First-principles data

Compound & Space group & Method & Twist of the spin spiral [° per nm] & Period of the spin spiral [Å] & Angle from collinear of the spiral's nearest spins that turn [°] \\
\hline
CsV$_3$Se$_3$ & P2$_1$/m & r²SCAN+rVV10 & 285 & 13 & 63 \\